DFT results

Compound, Symmetry, System, Functional, Remark, Result
reaction MoCp(CO)2(NO)* → MoCp(CO)(NO)* + CO* on Mo(321), -, -, harmonic transition-state theory on r2SCAN+rVV10//rev-vdW-DF2, "the same calculation in rev-vdW-DF2 missed its lab check on barriers; the barrier may be too low, as DFT didn't follow the whole path; it probably has a faster way to split", log10 of the forward rate coefficient in s⁻¹ at 200 °C 7.1; log10 of the forward rate coefficient in s⁻¹ at 300 °C 8.1; log10 of the forward rate coefficient in s⁻¹ at 400 °C 8.9; log10 of the reverse reaction rate per site in s⁻¹ at unit coverages and 300 °C 4.7; log10 of the reactive sticking probability at 300 °C 0.0
α-quartz SiO2, #154, "nitrogen–fluorine defect pair (N_{O}–F_{i}), energetically preferred configuration in each charge state", HSEsol, not checked against measurements, (+/0) level relative to the valence band maximum 1.67 eV; pressure coefficient of the energy separation from the VBM up to the (+1/0) level 25 meV/GPa; pressure coefficient of E_C − ε(+1/0) 79 meV/GPa
β-Si3N4(0001) with 6.0 Si-H and 6.0 NH per nm², -, "band of the bend of NH bonded to two Si (mixed with the antisymmetric Si-N stretch of NH bonded to two Si; 9 modes per cell), 1.5 nm² supercell", GGA-PBEsol, "not checked against measurements; rough, from few k-points", IR band intensity per simulation cell (sum over both field directions parallel to the surface) 2500 km/mol
bare a-Al2O3, -, "Al atom (bonded to 2 C and Cl, and to O of the surface) of intact adsorbed AlMe2Cl, adsorbed at an areal density of 0.90/nm²", HSE06 ΔSCF on r2SCAN+rVV10 geometries, "not checked against measurements; one small patch, and a learned potential made the glass; at best metastable, as a reacted form is lower", Al 2p3/2 core-level shift with respect to Al bound to 2 C and Cl in gaseous dimethylaluminum chloride -1.33 eV
YZn5, #191, DFT-r2SCAN optimised crystal structure, LAK, -, "ballistic-limit conductance per cross-sectional area, current crossing the (0001) plane 0.490 ×10¹⁵ S/m²; ballistic-limit conductance per cross-sectional area, current crossing the (10-10) plane 0.491 ×10¹⁵ S/m²; ballistic-limit conductance per cross-sectional area, current crossing the (11-20) plane 0.512 ×10¹⁵ S/m²; ballistic-limit conductance per cross-sectional area, current crossing the (10-11) plane 0.551 ×10¹⁵ S/m²"
Sr2HfO4 (Ruddlesden-Popper), -, "(001) film biaxially strained by 0%, P42/ncm structure, indexed on the parent RP cell with a ≤ b, single domain, clamped at constant strain, 0 K", DFT-LDA, not checked against measurements, mean static relative permittivity 19.5; total (electronic + ionic) out-of-plane dielectric constant 14.1; ε_s along a 22.3; static dielectric tensor component ε_bb 22.3; static k value in the c direction 14.1
gas-phase dissociative electron attachment e⁻ + SnMe2(NH2) → SnMe2⁻ + NH2, -, -, ωB97M-V//ωB97X-D3(BJ), not checked against measurements, minimum energy thermochemically required for the reaction at 0 K 1.39 eV
gas-phase ion-pair formation e⁻ + CoCp(PH3) → Co(PH3)⁺ + Cp⁻ + e⁻, -, -, PBE0-D3(BJ)//ωB97X-D3(BJ), not checked against measurements, minimum energy thermochemically required for the reaction at 0 K 7.92 eV
amorphous phase of In-Ga-Zn-O with 10:1:1 cation stoichiometry, -, "In atom (bonded to 6 O at 2.14 to 2.36 Å), quenched structure 3, no defects", LAK on r2SCAN geometries, "such values missed their lab check, which had only other elements; a learned potential made the glass", quadrupole coupling constant C_Q of ¹¹⁵In -153 MHz
a-TiSi2O6, -, "reaction Ti-O + H2O → Ti-OH + H-O of one molecule with one Ti-O bond, one representative site: d(Ti–O) = 1.81 Å, ∠Ti–O–Si = 155°, attacked Ti neighbors 4 O, leaving O neighbors 1 Si + 1 Ti", transition-state theory on r2SCAN+rVV10, not checked against measurements; a learned potential made the glass; other bonds change too; the attacked bond doesn't fully break; no tunnelling or back reaction, "log10 prefactor (s⁻¹, incl. ZPE term, 25 °C) 14.7; log10 prefactor (s⁻¹, incl. ZPE term, 400 °C) 13.6; log10 prefactor (s⁻¹, incl. ZPE term, 900 °C) 13.3"
wurtzite GaN, P63mc, "Ta on Ga's site, net spin 0 μB at charge +2 and 1 μB at charge +1", HSE, such energies were too low in their lab check, vertical photoionisation energy for electron release from charge state +1 0.93 eV; vertical emission energy for recombination of a valence band hole with the defect in charge state +1 2.28 eV
InSb, #216, "tensile axis ∥ [100], all other σ_ij = 0", r²SCAN, -, E_strain at tensile strain ε = 30% 376.4 meV atom⁻¹; E_strain at tensile strain ε = 32.5% 424.9 meV atom⁻¹
an extra K atom in borophosphosilicate glass with three B and two P to 14 Si, -, "charge +1, Fermi level at mid-gap, mean over cells' lowest sites", DD-PBE0 on r2SCAN geometries, not checked against measurements; the glass is a bond-switching model, solution energy relative to a free K atom -4.06 eV
(110) surface of anatase (I41/amd) TiO2, -, "with water at a chemical potential of -1.0 eV from a free molecule's energy at 0 K, lowest termination found", r2SCAN+rVV10, this method missed its lab check, surface energy 1.12 J/m²
polar orthorhombic (Pca21) ZrO2 with Ba on 6.25% of the cation sites and compensating vacancies on 3.12% of the O sites, -, "(111) film at -2% biaxial strain, one quasi-random Zr30Ba2O62 cell, single domain, axis 1 the long one and 3 along the polarization as counted from fluorite", DFT-LDA, not checked against measurements, C44 85 GPa; C55 86 GPa; C66 107 GPa
amorphous In-Ga-Zn oxide (In:Ga:Zn = 1:3:2), -, "O atom (bonded to 2 Ga and 1 Zn; 3.05 Å from the defect) at interstitial H (charge -1; as H on metal; nearest metals In at 1.8 Å, Ga at 2.7 Å, Ga at 2.7 Å, Zn at 2.8 Å and Zn at 2.9 Å)", r²SCAN, "not checked against measurements; a learned potential made the glass; usually not the lowest form at this charge; without the cell's charged background, about 0.2 eV higher per unit of positive charge; with the core hole its sign may differ", "initial-state O 1s binding energy relative to the average for oxygen in the defect-free film -0.13 eV; ΔE_B(O 1s, initial state) with respect to the same site in the defect-free cell 0.02 eV"
a-MoO3 with 4.1 OH/nm² (Mo native oxide model), -, "bis(cyclopentadienyl)dimethylhafnium adsorbed, 1.46 nm² surface unit cell", transition-state theory on optB88-vdW//r2SCAN+rVV10, not checked against measurements; one patch of a glass that a learned potential made, Arrhenius activation energy for molecular desorption (250 °C) 0.90 eV; log10 of the first-order rate constant for molecular desorption in s⁻¹ at 150 °C 7.4; log10 of the first-order rate constant for molecular desorption in s⁻¹ at 250 °C 9.4; log10 of the first-order rate constant for molecular desorption in s⁻¹ at 350 °C 10.8; log10 of the first-order rate constant for molecular desorption in s⁻¹ at 450 °C 11.8
H at an interstitial site in amorphous In-Zn oxide (In:Zn = 1:1 at. ratio), -, mean of the values at the individual sites, HISS, "a learned potential made the glass; leaves out levels buried in the valence band, so may be too shallow; some of its traps are shallow in r2SCAN, and may ionise in a larger cell", occupied Kohn–Sham level of H with respect to the conduction-band bottom at charge -1 -2.31 eV
amorphous InGaZnO4, -, "O atom (bonded to 2 Ga and 2 Zn; to 1 Ga and 3 Zn without the defect; 3.64 Å from the defect) at interstitial H (charge -1; as a hydroxyl; nearest metals Zn at 2.4 Å, Ga at 2.5 Å, Ga at 2.5 Å, In at 2.7 Å and Zn at 3.2 Å)", r²SCAN, "not checked against measurements; a learned potential made the glass; metals trap two of the electrons, and in HSE06 such forms are almost never as stable as charge +1; includes a lasting rearrangement of the glass; without the cell's charged background, about 0.2 eV higher per unit of positive charge; with the core hole its sign may differ", "initial-state O 1s binding energy relative to the average for oxygen in the defect-free film 0.35 eV; ΔE_B(O 1s, initial state) with respect to the same site in the defect-free cell -0.11 eV"
the gas-phase reaction FeCpMe(CO)2 → FeCp(CO)2 + Me, -, -, a collision-limit estimate on CCSD(T)//PBE0-D3(BJ), not checked against measurements; a large T1 diagnostic, log₁₀ of the upper-bound high-pressure-limit rate coefficient in s⁻¹ at 200 °C -3.9; log₁₀ of the upper-bound high-pressure-limit rate coefficient in s⁻¹ at 300 °C 0.1; log₁₀ of the upper-bound high-pressure-limit rate coefficient in s⁻¹ at 400 °C 2.9
TiSi2, #70, "solute Zn atoms, chemical-potential range limited by precipitation of the pure elements or by vacancies forming spontaneously, without other compounds as competing phases", r²SCAN, this method missed its lab check, "equilibrium E_a for Si-vacancy-assisted diffusion from the ground-state site, Ti-rich 2.33 eV; Si-rich equilibrium activation enthalpy of diffusion via V_Si, with its most stable site as the zero of energy 3.12 eV"
the gas-phase dissociation SCl3 → SCl2 + Cl, -, -, ωB97M-V//ωB97X-D3(BJ), not checked against measurements, bond dissociation energy (BDE) at 0 K 0.66 eV
amorphous phase of In-Ga-Zn-O with 1:2:1 cation stoichiometry, -, "Zn atom (bonded to 5 O at 1.94 to 2.35 Å), quenched structure 3, no defects", r²SCAN, such values missed their lab check; a learned potential made the glass, C_Q (e²qQ/h) of ⁶⁷Zn -18.0 MHz; asymmetry parameter of the nuclear quadrupole interaction 0.49
"H2O on NH2/H-terminated AlN(10-10), one NH2 per top Al and one H per top N", -, "adsorbed as the whole molecule, 1.08 per square nanometre", RPBE-D3//r2SCAN+rVV10, not checked against measurements, "energy of adsorption, negative when adsorption is favorable -0.54 eV"
an isolated pair of neutral N and Ta atoms, -, "lowest electronic state found, the interaction energy over the bare nuclei's repulsion", scalar-relativistic r2SCAN, not checked against measurements, interatomic screening function at 0.2 Å separation 0.220; interatomic screening function at 0.25 Å separation 0.167; interatomic screening function at 0.3 Å separation 0.131; interatomic screening function at 0.35 Å separation 0.102; interatomic screening function at 0.4 Å separation 0.0805; interatomic screening function at 0.45 Å separation 0.0641
wurtzite AlN:Sc with 33.3% cation substitution and Sc columns running along the c axis, -, "σ = 0, Al32Sc16N48 cell, uniform +P → layered hexagonal → −P switching", HSE06 on r2SCAN+rVV10 geometries, -, calculated E_gap (at the transition state) 2.56 eV
a-GaZnO (Ga:Zn = 1:2), -, "Zn atom (bonded to 4 O at 1.95 to 2.05 Å), quenched structure 1, no defects", HSE06 on r2SCAN geometries, "such values missed their lab check; a learned potential made the glass; the sign means little, as η is near 1", C_Q (e²qQ/h) of ⁶⁷Zn -21.0 MHz
CCN on Ru(10-15), -, -, rev-vdW-DF2, -, q_Bader(ads) -1.01 e; work function shift on adsorption at 1 adsorbate per 1.35 nm² 0.14 eV; highest harmonic vibrational frequency of the adsorbate 1758 cm-1
"missing oxygen atom in amorphous In-Ga-Zn oxide with In, Ga and Zn in the atomic ratio 3:1:2", -, "N = 168 atoms, sample 3", HISS, a learned potential made the glass; not checked against measurements; the highest saddle's energy is only estimated; corrected for the glass's own relaxation, "long-range diffusion barrier relative to the most stable site, q = +2 1.75 eV"
a-Al3O3N, -, "reaction Al-N + H2O → Al-OH + H-N of one molecule with one Al-N bond, one site selected for low TS energy, d(Al–N) = 1.87 Å, attacked Al with 2 O and 2 N neighbors, leaving N with 4 Al, ∠Al–N–Al = 82°, 110°, 156° from the attacked bond", transition-state theory on r2SCAN+rVV10, not checked against measurements; a learned potential made the glass; other bonds change too; no tunnelling or back reaction, "log10 prefactor (s⁻¹, incl. ZPE term, 25 °C) 14.9; log10 prefactor (s⁻¹, incl. ZPE term, 400 °C) 13.9; log10 prefactor (s⁻¹, incl. ZPE term, 900 °C) 13.6"
adsorbed NF3 on 4H-SiC(0001):H with every surface Si site bearing one H, -, "adsorbed as the whole molecule, 1.02 per square nanometre", r2SCAN+rVV10, -, surface distortion energy 0.00 eV; adsorbate preparation energy 0.00 eV; interaction energy of the deformed adsorbate and surface -0.13 eV; dispersion component of the adsorption energy from the nonlocal correlation functional -0.11 eV; zero-point vibrational energy difference upon adsorption 0.01 eV; highest harmonic wavenumber of the adsorbate 1045 cm-1
isolated Sb⁰–Ba⁰ atom pair, -, lowest-energy electronic state found, scalar-relativistic r2SCAN, -, ε_HOMO(R = 1.4 Å) -2.36 eV; ε_HOMO(R = 1.5 Å) -2.13 eV; ε_HOMO(R = 1.6 Å) -2.83 eV; ε_HOMO(R = 1.8 Å) -2.81 eV; ε_HOMO(R = 2 Å) -2.74 eV; ε_HOMO(R = 2.2 Å) -3.23 eV